* Hg2O3Ti6 (#164): r2SCAN, for its lowest face specific surface energy 0.67 J/m^2, WF 4.65 eV
* PbCd2S3 (Pmn21): r2SCAN+rVV10 bulk modulus B 46 GPa
* Eu3FeO6 (#36): r2SCAN+U V/N 14.1 Å^3/atom
* O25TiV9 (#2): r2SCAN+U bulk modulus B 33 GPa